{"compound": "(101)-oriented tetragonal Cu2Pt3Mo surface", "space_group": "P4/mmm", "system": "slab thickness = 10.7 Å", "method": "HSE", "work function [eV]": 5.05}
{"compound": "(10-10)-oriented trigonal ZrLiSe2 surface", "space_group": "P-3m1", "system": "slab thickness = 9.6 Å", "method": "GGA-PBEsol", "work function [eV]": 4.55}
{"compound": "(100)-oriented tetragonal GaAu2La2 surface", "space_group": "P4/mbm", "system": "slab thickness = 15.7 Å", "method": "GGA-PBEsol", "work function [eV]": 3.05}
{"compound": "(010)-oriented monoclinic MnBSi surface", "space_group": "P2_1/m", "system": "slab thickness = 7.1 Å", "method": "r²SCAN", "remark": "doubtful", "work function [eV]": 4.57}
{"compound": "(11-20)-oriented rhombohedral Zn3Rh4Mg surface", "space_group": "R-3m", "system": "slab thickness = 6.4 Å", "method": "GGA-PBEsol", "work function [eV]": 4.75}
{"compound": "(110)-oriented cubic AuRhMg2 surface", "space_group": "Fm-3m", "system": "slab thickness = 4.5 Å", "method": "r²SCAN", "work function [eV]": 3.85}
{"compound": "Zr5Ru4Cu", "space_group": "P4/mmm", "system": "(110) surface, 4.6 Å film", "method": "r²SCAN", "work function [eV]": 3.86}
{"compound": "Rh5CuAl4", "space_group": "P4/mmm", "system": "(110) surface, 4.2 Å film", "method": "GGA-PBEsol", "work function [eV]": 4.88}
{"compound": "CoIr", "system": "film, in (010) orientation,, ~8 Å slab cut parallel to {0001} of the hexagonal parent structure, with Ni occupying the outermost Co sites", "method": "r²SCAN", "remark": "doubtful", "work function [eV]": 5.25}
{"compound": "(110)-oriented tetragonal CoRh surface", "space_group": "I4_1/amd", "system": "slab thickness = 5.1 Å", "method": "r2SCAN+rVV10", "work function [eV]": 4.57}
{"compound": "(100)-oriented tetragonal TaZr2Si2 surface", "space_group": "P4/mbm", "system": "slab thickness = 13.7 Å", "method": "r2SCAN+SOC", "work function [eV]": 3.70}
{"compound": "monoclinic ZrHf3S4Te4", "space_group": "Pm", "system": "two-dimensional (2D) nanosheet, layer count 2", "method": "r2SCAN+D3(BJ)", "work function [eV]": 5.00}
{"compound": "monoclinic SnTiS3Se", "space_group": "Cm", "system": "two-dimensional (2D) nanosheet, layer count 2", "method": "GAM", "remark": "doubtful", "work function [eV]": 6.25}
{"compound": "(10-11)-oriented rhombohedral RhNb4 surface", "space_group": "R-3m", "system": "slab thickness = 11.4 Å", "method": "HISS", "work function [eV]": 3.60}
{"compound": "(100)-oriented tetragonal Cu3Pt4W surface", "space_group": "I4/mmm", "system": "slab thickness = 3.9 Å", "method": "r²SCAN", "work function [eV]": 5.17}
{"compound": "TaCoNi", "space_group": "I4mm", "system": "(100) surface, 4.7 Å film", "method": "LDA", "work function [eV]": 4.12}
{"compound": "(100)-oriented monoclinic Ru2V5 surface", "space_group": "C2/m", "system": "slab thickness = 9.3 Å", "method": "BEEF-vdW", "work function [eV]": 4.12}
{"compound": "CoPtSi", "space_group": "F-43m", "system": "(110) surface, 3.9 Å film", "method": "GGA-PBEsol", "work function [eV]": 5.09}
{"compound": "(101)-oriented tetragonal ZnCu4La5 surface", "space_group": "P4/mmm", "system": "slab thickness = 14.1 Å", "method": "GGA-PBEsol", "work function [eV]": 3.33}
{"compound": "Sc4AsTe3", "space_group": "I4/mmm", "system": "(100) surface, 5.7 Å film", "method": "LDA", "work function [eV]": 3.88}
{"compound": "(111)-oriented cubic Ni3Rh surface", "space_group": "Pm-3m", "system": "slab thickness = 8.2 Å", "method": "HSE", "remark": "doubtful", "work function [eV]": 4.25}
{"compound": "Pd2ThGe2", "system": "film, in (100) orientation,, around 8 angstroms thick, outermost germanium swapped out for silicon", "method": "GGA-PBEsol", "work function [eV]": 4.22}
{"compound": "(100)-oriented tetragonal AuMoV2 surface", "space_group": "P4/nmm", "system": "slab thickness = 9.2 Å", "method": "r²SCAN", "work function [eV]": 4.00}
{"compound": "Ni3V", "system": "film, in (10-10) orientation,, around 8 angstroms thick, outermost nickel swapped out for cobalt", "method": "GGA-PBEsol", "remark": "doubtful", "work function [eV]": 4.79}